Simulation summary

According to PET-OMat-S (machine-learned potential), a Zr atom occupying a Hf lattice site (ZrHf) (8-fold site) in hexagonal Sn3Hf5 [P63/mcm] (substituted fraction x = 1/20) has an energy of substitution of -0.29 eV.
At the DFT (PBEsol) level, Fe substituting for Pd (site 2 of 2) in Pd2Al [Pnma] (1 in 16) shows an energy of substitution of 1.62 eV.
At the DFT (PBEsol) level, an Ir atom occupying a Co lattice site (IrCo) in cubic SnNiCoZr [F-43m] (substituted fraction x = 1/8) shows an energy of substitution of -0.29 eV.
According to SCAN+rVV10, a Ga atom occupying a Fe lattice site (GaFe) in orthorhombic FeHf3N [Cmcm] (substituted fraction x = 1/6) (remark: doubtful: it includes the strain energy of another functional's geometry) has an energy of substitution of -0.72 eV.
At the DFT (PBEsol) level, a Mg atom occupying a Cu lattice site (MgCu) in tetragonal copper aluminate [I41/amd] (substituted fraction x = 1/4) shows an energy of substitution of -5.07 eV.
According to DFT-LDA, a Mo atom occupying a Bi lattice site (MoBi) (site 2 of 2) in rhombohedral barium bismuthate [R-3] (substituted fraction x = 1/6) (remark: doubtful: it includes the strain energy of another functional's geometry) has an energy of substitution of -5.60 eV.
According to r²SCAN+SOC, a Mo atom occupying a Zr lattice site (MoZr) in hexagonal Zr2S [P63/mmc] (substituted fraction x = 1/16) has an energy of substitution of 2.32 eV.
According to rev-vdW-DF2, Pb substituting for Al (11-fold site) in Pt2Al3 [P-3m1] (1 in 27) (remark: doubtful: it includes the strain energy of another functional's geometry) has an energy of substitution of 2.51 eV.
According to r2SCAN meta-GGA, a Mg atom occupying a Na lattice site (MgNa) (next to 3 F and 3 O) in triclinic Na2BSO4F3 [P-1] (substituted fraction x = 1/8) has an energy of substitution of 3.15 eV.
According to mBEEF, a Si atom occupying an Al lattice site (SiAl) in C38-type manganese aluminum germanide (substituted fraction x = 1/8) (remark: doubtful: it includes the strain energy of another functional's geometry) has an energy of substitution of 1.00 eV.
At the PET-OMat-S (machine-learned potential) level, Al substituting for Mn in RbMnI3 [P63/mmc] (1 in 6) shows an energy of substitution of 0.11 eV.
According to SevenNet-l3i5 (machine-learned potential), a C atom occupying an O lattice site (CO) in monoclinic In2Y4O [P21/m] (substituted fraction x = 1/4) has an energy of substitution of 5.54 eV.
According to SCAN+rVV10, a P atom occupying a Se lattice site (PSe) (site 3 of 4) in monoclinic ordered SnS1.2Se0.8 [Cm] (substituted fraction x = 1/8) (remark: doubtful: it includes the strain energy of another functional's geometry) has an energy of substitution of 1.91 eV.
According to r2SCAN meta-GGA, a Zr atom occupying a Sc lattice site (ZrSc) (next to 2 As and 3 S) in monoclinic Sc8As4S3 [C2/m] (substituted fraction x = 1/16) has an energy of substitution of 0.76 eV.
According to MS1, Bi substituting for Ta in M-type GdTaO4 [C2/c] (1 in 4) (remark: doubtful: it includes the strain energy of another functional's geometry) has an energy of substitution of 7.83 eV.
According to DFT (PBEsol), I substituting for Se in La4PtSeS2 [P2/m] (1 in 4) has an energy of substitution of 1.56 eV.
At the HSE06 hybrid DFT level, an In atom occupying a Hg lattice site (InHg) in tetragonal HgK2SiTe4 [I-42m] (substituted fraction x = 1/4) (remark: doubtful: it includes the strain energy of another functional's geometry) shows an energy of substitution of 0.15 eV.
At the optB88-vdW level, a Pd atom occupying a Ni lattice site (PdNi) (site 2 of 3) in rhombohedral Ni5Ba6O15 [R32] (substituted fraction x = 1/5) (remark: doubtful: it includes the strain energy of another functional's geometry) shows an energy of substitution of 1.07 eV.
At the PET-OMAD-S (machine-learned potential) level, a Sc atom occupying an Y lattice site (ScY) (next to 2 B and 4 Se) in tetragonal Y5BSe4 [I4/m] (substituted fraction x = 1/15) shows an energy of substitution of 0.49 eV.
According to SevenNet-l3i5 (machine-learned potential), a Mg atom occupying a Ge lattice site (MgGe) in BGO (bismuth germanate) (substituted fraction x = 1/6) has an energy of substitution of 1.62 eV.
According to MACE-MPA-0+D3(BJ) (machine-learned potential), Mg substituting for Zn (site 1 of 2) in HgZn2S3 [R3m] (1 in 8) has an energy of substitution of -1.31 eV.
At the DFT (PBEsol) level, an O atom occupying a B lattice site (OB) in tetragonal Ir4YB4 [P42/n] (substituted fraction x = 1/16) shows an energy of substitution of -0.62 eV.
According to DFT (PBEsol), a Ti atom occupying a vanadium lattice site (Ti_V) in trigonal VNb3Ta2C3 [P3m1] (substituted fraction x = 1/4) has an energy of substitution of -0.44 eV.
At the MS-B86bl level, a Cd atom occupying a vanadium lattice site (Cd_V) in C15 V2Ta [Fd-3m] (substituted fraction x = 1/16) (remark: doubtful: it includes the strain energy of another functional's geometry) shows an energy of substitution of 1.20 eV.